First-principles data

r²SCAN run on monoclinic Ca2CeThN4 (space group P2/m) finished: n(Th 5f) per atom summed over filled states = 0.7, band center ε_5f − E_VBM of occupied Th states = -1.09 eV, n(N 2p) per atom summed over filled states = 4.2, band center ε_2p − E_VBM of occupied N states = -1.28 eV
r2SCAN+rVV10 run on monoclinic GaAl2Te3 (space group C2/m) finished: n(Te 5p) per atom summed over filled states = 4.3, band center ε_5p − E_VBM of occupied Te states = -2.68 eV
r²SCAN run on TaCrPt6 (space group P4/mmm) finished: n(Ta 5d) per atom summed over filled states = 3.8, E_F-referenced center of mass of the occupied Ta 5d partial DOS = -4.18 eV, n(Cr 3d) per atom summed over filled states = 4.9, E_F-referenced center of mass of the occupied Cr 3d partial DOS = -1.72 eV, n(Pt 5d) per atom summed over filled states = 8.9, E_F-referenced center of mass of the occupied Pt 5d partial DOS = -3.81 eV
r²SCAN run on monoclinic Rb2KTlF6 (space group P2_1/c) finished: n(Rb 4p) per atom summed over filled states = 6.0, band center ε_4p − E_VBM of occupied Rb states = -7.07 eV, n(K 3p) per atom summed over filled states = 6.0, band center ε_3p − E_VBM of occupied K states = -9.39 eV, n(Tl 6s) per atom summed over filled states = 0.6, band center ε_6s − E_VBM of occupied Tl states = -4.08 eV
r2SCAN+rVV10 run on C11H10Cu2I2N2S (space group P-1) finished: n(C 2p) per atom summed over filled states = 2.6, band center ε_2p − E_VBM of occupied C states = -6.17 eV, n(S 3p) per atom summed over filled states = 3.9, band center ε_3p − E_VBM of occupied S states = -5.24 eV, n(I 5p) per atom summed over filled states = 5.6, band center ε_5p − E_VBM of occupied I states = -2.27 eV
r²SCAN run on monoclinic CsBaCuF6 (space group C2/m) finished: n(Cs 5p) per atom summed over filled states = 6.0, band center ε_5p − E_VBM of occupied Cs states = -4.79 eV, n(Ba 5p) per atom summed over filled states = 5.9, band center ε_5p − E_VBM of occupied Ba states = -8.96 eV, n(Cu 3d) per atom summed over filled states = 8.8, band center ε_3d − E_VBM of occupied Cu states = -2.86 eV
r²SCAN run on tetragonal TaMnRu2 (space group P4/mmm) finished: n(Ta 5d) per atom summed over filled states = 3.8, E_F-referenced center of mass of the occupied Ta 5d partial DOS = -3.32 eV, n(Mn 3d) per atom summed over filled states = 5.5, E_F-referenced center of mass of the occupied Mn 3d partial DOS = -2.83 eV, n(Ru 4d) per atom summed over filled states = 7.4, E_F-referenced center of mass of the occupied Ru 4d partial DOS = -2.72 eV
r²SCAN run on Co3Sn5Sb (space group P2/m) finished: n(Co 3d) per atom summed over filled states = 8.1, E_F-referenced center of mass of the occupied Co 3d partial DOS = -1.81 eV, n(Sn 5s) per atom summed over filled states = 1.6, E_F-referenced center of mass of the occupied Sn 5s partial DOS = -7.23 eV, n(Sn 5p) per atom summed over filled states = 2.5, E_F-referenced center of mass of the occupied Sn 5p partial DOS = -3.13 eV
r²SCAN run on NiRu3Ga4 (space group Pmmm) finished: n(Ga 4p) per atom summed over filled states = 2.1, E_F-referenced center of mass of the occupied Ga 4p partial DOS = -4.18 eV
r²SCAN run on tetragonal Sr2Ti2As2OF2 (space group I4/mmm) finished: n(Ti 3d) per atom summed over filled states = 2.6, band center ε_3d − E_VBM of occupied Ti states = -2.49 eV, n(As 4s) per atom summed over filled states = 1.7, band center ε_4s − E_VBM of occupied As states = -10.59 eV, n(As 4p) per atom summed over filled states = 4.3, band center ε_4p − E_VBM of occupied As states = -2.40 eV
r²SCAN run on orthorhombic SrMg3Ga2 (space group Immm) finished: n(Ga 4s) per atom summed over filled states = 1.6, E_F-referenced center of mass of the occupied Ga 4s partial DOS = -6.10 eV, n(Ga 4p) per atom summed over filled states = 3.6, E_F-referenced center of mass of the occupied Ga 4p partial DOS = -1.71 eV
r²SCAN run on NaSn(CO3)(PO4) (space group P21/m) finished: n(Sn 5s) per atom summed over filled states = 0.6, band center ε_5s − E_VBM of occupied Sn states = -7.89 eV, n(Sn 5p) per atom summed over filled states = 0.9, band center ε_5p − E_VBM of occupied Sn states = -5.59 eV, n(C 2p) per atom summed over filled states = 1.4, band center ε_2p − E_VBM of occupied C states = -5.14 eV
r²SCAN run on monoclinic Rb3VO(CO3)(O2)2 (space group Cm) finished: n(O 2p) per atom summed over filled states = 4.6, band center ε_2p − E_VBM of occupied O states = -3.49 eV
r²SCAN run on trigonal Sr3Pd4Sn2As2 (space group P-3m1) finished: n(Pd 4d) per atom summed over filled states = 9.5, E_F-referenced center of mass of the occupied Pd 4d partial DOS = -3.01 eV, n(Sn 5s) per atom summed over filled states = 1.5, E_F-referenced center of mass of the occupied Sn 5s partial DOS = -7.39 eV, n(Sn 5p) per atom summed over filled states = 2.7, E_F-referenced center of mass of the occupied Sn 5p partial DOS = -2.82 eV
r2SCAN+U run on triclinic CuHBS3O12 (space group P-1) finished: n(S 3p) per atom summed over filled states = 1.3, band center ε_3p − E_VBM of occupied S states = -6.65 eV, n(O 2p) per atom summed over filled states = 4.8, band center ε_2p − E_VBM of occupied O states = -3.29 eV
r2SCAN+rVV10 run on Sn2SeCl2 (space group R-3m) finished: n(Sn 5s) per atom summed over filled states = 1.9, band center ε_5s − E_VBM of occupied Sn states = -5.43 eV, n(Sn 5p) per atom summed over filled states = 1.5, n(Se 4p) per atom summed over filled states = 4.6, band center ε_4p − E_VBM of occupied Se states = -2.67 eV, n(Cl 3p) per atom summed over filled states = 5.4